Computed values

Q: What does r²SCAN+rVV10 give for a free-standing Hf0.5Zr0.5O2 slab (parent phase: antipolar orthorhombic Pbca, orientation: (210), cation layers: 7) (indices defined for lattice constants 10.0, 5.2, 5.1 Å, hafnium and zirconium occupying alternate planes, nothing adsorbed) (remark: not checked against measurements; the k-mesh can miss a band edge)?
A: The ionisation potential referenced to the higher of the two faces' vacuum levels is 5.59 eV, the ionization energy of the surface with the lower vacuum level is 5.34 eV, the electron affinity referenced to the higher of the slab's two vacuum levels is 2.04 eV, the electron affinity (E_vac − EC), lower-E_vac surface is 1.79 eV and the theoretical Eg (counting any surface states) is 3.55 eV.

Q: What does one-shot HSE06 on r²SCAN+rVV10 orbitals and geometries give for a free-standing (112) film of 8 cation layers cut from tetragonal (P42/nmc) ZrO2 (indexed on a 3.6 × 3.6 × 5.2 Å cell, 1×2 cell, bare) (remark: not checked against measurements; it may have no barrier to the lower form; only metastable; the k-mesh can miss a band edge)?
A: The ionisation potential referenced to the higher of the two faces' vacuum levels is 6.95 eV, the ionization energy of the surface with the lower vacuum level is 6.63 eV, the electron affinity referenced to the higher of the slab's two vacuum levels is 2.09 eV, the electron affinity (E_vac − EC), lower-E_vac surface is 1.77 eV and the theoretical Eg (counting any surface states) is 4.86 eV.